Simulation summary

At the r2SCAN molecular dynamics level, one impact of a neutral 25 eV Cl atom on reconstructed clean β-Si<sub>3</sub>N<sub>4</sub>(0001) (at normal incidence, aim 0.1 Å from the highest Si, passing 0.10 Å from Si 0.6 Å beneath the top and 1.66 Å from N at the top, slab at T = 0 K) (remark: one trajectory, not a mean) shows a maximum depth d<sub>max</sub> of Cl below the topmost host atom (negative above it) of -0.64 angstrom, a r<sub>min</sub>(projectile–N) over the trajectory of 1.93 angstrom, a r<sub>min</sub>(projectile–Si) over the trajectory of 1.41 angstrom, a max. recoil KE of any Si slab atom of 13.82 eV and a max. recoil KE of any N slab atom of 5.90 eV.